{"formula": "ordered MgCl1.5Br0.5", "sg": "Pmm2", "xc": "HSE06+D3(BJ)", "lowest Γ-point phonon frequency excluding acoustic modes (imaginary reported as negative) [cm^-1]": 49.88}
{"formula": "CuTlTe2", "sg": "I-42d", "xc": "r²SCAN", "lowest Γ-point phonon frequency excluding acoustic modes (imaginary reported as negative) [cm^-1]": 37.94}
{"formula": "CaZn2PI3", "sg": "Pm", "xc": "r²SCAN", "lowest Γ-point phonon frequency excluding acoustic modes (imaginary reported as negative) [cm^-1]": 24.96}
{"formula": "Fe3PtNi2", "sg": "Cmmm", "xc": "MACE-MPA-0 (machine-learned potential)", "lowest Γ-point phonon frequency excluding acoustic modes (imaginary reported as negative) [cm^-1]": 120.7}
{"formula": "Rb3BrI2", "sg": "P-3m1", "xc": "r²SCAN", "lowest Γ-point phonon frequency excluding acoustic modes (imaginary reported as negative) [cm^-1]": 40.12}
{"formula": "C15b Laves phase MgCu4Sn", "case": "(001) in-plane biaxial strain of +2%", "xc": "r²SCAN", "lowest Γ-point phonon frequency excluding acoustic modes (imaginary reported as negative) [cm^-1]": 72.77}
{"formula": "AgH", "sg": "P63/mmc", "xc": "PET-OMAD-S (machine-learned potential)", "lowest Γ-point phonon frequency excluding acoustic modes (imaginary reported as negative) [cm^-1]": -751.1}
{"formula": "ordered CaAs0.5P3.5", "sg": "P1", "xc": "PET-OMAD-S (machine-learned potential)", "lowest Γ-point phonon frequency excluding acoustic modes (imaginary reported as negative) [cm^-1]": 71.41}
{"formula": "WC-type ZrS", "case": "(10-10) in-plane biaxial strain of +2%", "xc": "HSE06", "lowest Γ-point phonon frequency excluding acoustic modes (imaginary reported as negative) [cm^-1]": 294.7}
{"formula": "AsSeI", "sg": "P3m1", "xc": "PET-OMat-S+D3(BJ) (machine-learned potential)", "lowest Γ-point phonon frequency excluding acoustic modes (imaginary reported as negative) [cm^-1]": 80.56, "lattice thermal conductivity at 300 K, averaged over x, y and z [W/(m·K)]": 2.884, "lattice thermal conductivity κ_⊥ (normal to c) at 300 K [W/(m·K)]": 3.925, "c-axis lattice thermal conductivity at 300 K [W/(m·K)]": 0.803, "average κ_L at 300 K (isotopically pure) [W/(m·K)]": 2.890}
{"formula": "AlB2-type ZrB2", "sg": "P6/mmm", "xc": "PBEsol", "lowest Γ-point phonon frequency excluding acoustic modes (imaginary reported as negative) [cm^-1]": 461.1}
{"formula": "In4Sb3Se", "sg": "Pmm2", "xc": "SevenNet-l3i5 (machine-learned potential)", "lowest Γ-point phonon frequency excluding acoustic modes (imaginary reported as negative) [cm^-1]": -27.60}
{"formula": "ZnGa2SeSTe2", "sg": "P1", "case": "(100) in-plane biaxial strain of -2%", "xc": "PBEsol", "lowest Γ-point phonon frequency excluding acoustic modes (imaginary reported as negative) [cm^-1]": 65.76}
{"formula": "Zr2RuIn", "sg": "P4/mmm", "case": "at 8 GPa", "xc": "PET-OMAD-S (machine-learned potential)", "lowest Γ-point phonon frequency excluding acoustic modes (imaginary reported as negative) [cm^-1]": 104.8}
{"formula": "BaCF", "sg": "C2/m", "case": "+2.4% biaxial strain in the (001) plane, other dimensions held", "xc": "r²SCAN", "lowest Γ-point phonon frequency excluding acoustic modes (imaginary reported as negative) [cm^-1]": 54.83, "average ε_∞": 2.731, "orientationally averaged refractive index in the long-wavelength limit": 1.653}
{"formula": "FeB", "sg": "Cmcm", "xc": "CHGNet 0.3.0 (machine-learned potential)", "lowest Γ-point phonon frequency excluding acoustic modes (imaginary reported as negative) [cm^-1]": 142.4}
{"formula": "CdZrCu4", "sg": "F-43m", "xc": "PBEsol", "lowest Γ-point phonon frequency excluding acoustic modes (imaginary reported as negative) [cm^-1]": 113.4}
{"formula": "MgCdGe2As4", "sg": "I-4", "xc": "PBEsol", "lowest Γ-point phonon frequency excluding acoustic modes (imaginary reported as negative) [cm^-1]": 49.99, "lattice thermal conductivity at 300 K, averaged over x, y and z [W/(m·K)]": 6.406, "lattice thermal conductivity κ_⊥ (normal to c) at 300 K [W/(m·K)]": 6.572, "c-axis lattice thermal conductivity at 300 K [W/(m·K)]": 6.073, "average κ_L at 300 K (isotopically pure) [W/(m·K)]": 6.496}
{"formula": "CaLaCu2As2", "sg": "P-3m1", "case": "constrained to the CaLaPd2As2 lattice", "xc": "r²SCAN", "lowest Γ-point phonon frequency excluding acoustic modes (imaginary reported as negative) [cm^-1]": 83.40}
{"formula": "ZrNbGe2Sb2", "sg": "P4mm", "xc": "PET-MAD-S 1.6 (machine-learned potential)", "lowest Γ-point phonon frequency excluding acoustic modes (imaginary reported as negative) [cm^-1]": 103.1}
{"formula": "RbLiCd3O4", "sg": "Cm", "xc": "PBEsol", "lowest Γ-point phonon frequency excluding acoustic modes (imaginary reported as negative) [cm^-1]": 61.41}
{"formula": "Nb2Co", "sg": "I4/mcm", "case": "(110) in-plane biaxial strain of -3%", "xc": "HSE06", "lowest Γ-point phonon frequency excluding acoustic modes (imaginary reported as negative) [cm^-1]": 103.1}
{"formula": "La4PAsSb2", "sg": "P2/m", "xc": "PET-OMat-S (machine-learned potential)", "lowest Γ-point phonon frequency excluding acoustic modes (imaginary reported as negative) [cm^-1]": 65.82}
{"formula": "BaAuZnGe2", "sg": "I4mm", "xc": "HSE06", "lowest Γ-point phonon frequency excluding acoustic modes (imaginary reported as negative) [cm^-1]": 46.39}
{"formula": "Cu3C", "sg": "P6322", "xc": "r²SCAN", "remark": "doubtful", "lowest Γ-point phonon frequency excluding acoustic modes (imaginary reported as negative) [cm^-1]": 76.95}
{"formula": "ordered In0.5Al0.5Sn", "sg": "P4/mmm", "xc": "PET-MAD-S 1.6 (machine-learned potential)", "lowest Γ-point phonon frequency excluding acoustic modes (imaginary reported as negative) [cm^-1]": 15.53}
{"formula": "B2Al4P5As", "sg": "P3m1", "xc": "HSE06", "lowest Γ-point phonon frequency excluding acoustic modes (imaginary reported as negative) [cm^-1]": 61.86}
{"formula": "NO2", "sg": "P-1", "case": "at 4 GPa", "xc": "r2SCAN+D3(BJ)", "lowest Γ-point phonon frequency excluding acoustic modes (imaginary reported as negative) [cm^-1]": 119.4}
{"formula": "NiPtPd8Bi2", "sg": "C2/m", "case": "at 6 GPa", "xc": "PET-MAD-S 1.6 (machine-learned potential)", "lowest Γ-point phonon frequency excluding acoustic modes (imaginary reported as negative) [cm^-1]": 70.82}
{"formula": "Pb3SnO6", "sg": "R-3", "xc": "PBEsol", "lowest Γ-point phonon frequency excluding acoustic modes (imaginary reported as negative) [cm^-1]": 69.35, "average ε_∞": 7.594, "orientationally averaged refractive index in the long-wavelength limit": 2.756}
{"formula": "Al5Sn", "sg": "Cmmm", "xc": "HSE06", "lowest Γ-point phonon frequency excluding acoustic modes (imaginary reported as negative) [cm^-1]": 41.11}
{"formula": "Ir2Rh2Cu", "sg": "Cm", "case": "at 5 GPa", "xc": "r²SCAN", "lowest Γ-point phonon frequency excluding acoustic modes (imaginary reported as negative) [cm^-1]": 147.6}